Relaxed structures from a DFT study of the gas-phase reaction MoCl5 + SiH3OH → Mo(OSiH3)Cl4 + HCl; second reactant: a molecular model of a lone silanol, in its smallest model, surface modeled: silica

They can include metastable forms and fragments. Learned potentials proposed many of the starting structures.

A free molecule (4 Cl, 3 H, 1 Mo, 1 O and 1 Si atoms, doublet), relaxed in ωB97X-D3(BJ):
10
pbc="F F F"
Mo 0.614 1.206 -0.068
Cl 1.615 1.602 -2.035
Cl -0.579 3.129 -0.369
Cl 1.321 2.035 1.891
Cl 2.129 -0.521 0.234
O -0.765 0.095 -0.048
Si -1.022 -1.582 0.077
H -2.489 -1.742 -0.011
H -0.497 -2.006 1.389
H -0.328 -2.215 -1.059

The reactants' complex (5 Cl, 4 H, 1 Mo, 1 O and 1 Si atoms, doublet), relaxed in ωB97X-D3(BJ):
12
pbc="F F F"
Mo -0.629 -1.197 -0.883
Cl 0.728 -0.553 -2.597
Cl 1.258 -1.745 0.288
Cl -1.788 -1.278 1.09
Cl -2.268 0.159 -1.746
Cl -1.257 -3.128 -1.668
O -0.034 0.832 -0.066
H -0.682 1.49 -0.348
Si 0.98 1.242 1.233
H 0.666 2.672 1.475
H 0.641 0.424 2.411
H 2.384 1.081 0.811
